1. FeRh2In (Fm-3m): PBEsol+DMFT long-time d-shell moment in the paramagnet (maximum over sites) 3.029 μB, maximum instantaneous local moment of a d shell 3.144 μB
2. Mg2Cd2ZnSe5 (R3m): r2SCAN meta-GGA lattice constant a 3.909 angstrom, lattice constant c 47.99 angstrom, mass density 5.755 g/cm^3, mean NN distance 2.742 angstrom